| formula | symmetry | functional | E$_f$ [eV/atom] |
|---|---|---|---|
| CaZnOS | P6$_3$mc, no. 186 | revTPSS | -1.9 |